Compound & System & Method & Remark & Result \\
\hline
Si0.5Ge0.5(100), with OH on each dimer's Si and H on its Ge, on alternate sides of the row & etch step (*Ge)(*GeH)(*Si)Si(OH) + HF(g) + H2O(g) → (*Ge)(*GeH)SiF(OH) + *SiH + H2O(g) (HF breaking the Si-Si back bond, with H2O as the proton's relay), at the Si that starts bonded to O at 1.66, Si at 2.36, Ge at 2.40 and Ge at 2.47 Å, whose 2.36 Å bond breaks, 1.22 nm² cell & HSE06-D3(BJ)//r2SCAN+rVV10 & r2SCAN+rVV10 missed its lab check on barriers; one random arrangement of the alloy; other bonds change too & forward barrier from the adsorbed state 1.77 eV; barrier height relative to the separated reactants 0.55 eV; E(TS) − E(adsorbed products) 1.82 eV \\
amorphous SiO$_{2}$ with an OH coverage of 4.1 nm⁻² & etch step (*O)Si(OH)3 + H2O(g) → *OH + Si(OH)4(g) (H2O breaking the last Si-O back bond; once the site has reacted with 1 H2O), at a site where one Si atom starts bonded to O at 1.61, O at 1.62, O at 1.63, O at 1.64 Å, 1.45 nm² cell & HSE06-D3(BJ)//r2SCAN+rVV10 & r2SCAN+rVV10 missed its lab check on barriers; a higher saddle may lie on the way; one patch of a glass that a learned potential made; one site of one small amorphous model; the surface is metastable, as it has a lower form & activation energy E$_{a}$, referenced to the adsorbed state 1.71 eV; TS energy relative to separated reactants 0.97 eV; reverse reaction barrier with the products still adsorbed 1.35 eV; overall barrier including desorption (largest rise from any state to a later one) 1.71 eV \\
otherwise H-terminated Si(001)-(2×1) & reaction CH3* + H* → CH4(g) (recombinative desorption) at neighbouring atoms of two dimers in one row (Si-CH3 and Si-H), 2.36 nm² cell & HSE06-D3(BJ)//r2SCAN+rVV10 & r2SCAN+rVV10 missed its lab check on barriers; a state with two lone dangling bonds may have a lower, spin-polarized form & reaction barrier 3.09 eV; reverse activation barrier measured from the adsorbed final state 1.12 eV \\
(0001)-oriented β-Si$_{3}$N$_{4}$ covered by NH$_{2}$ and NH species at respective areal densities of 6.0 and 6.0 per nm² & etch step (*N)2(*NH)GeF + HCl(g) → (*N)2GeClF···*NH2 (HCl adding across the Ge-N back bond (to *NH); Ge in place of the reacting Si atom), 1.50 nm² cell & HSE06-D3(BJ)//r2SCAN+rVV10 with a ωB97M-V cluster correction & r2SCAN+rVV10 missed its lab check on barriers; a higher saddle may lie on the way; a proton is already shared or passed in the adsorbed state & forward barrier from the adsorbed state 1.29 eV \\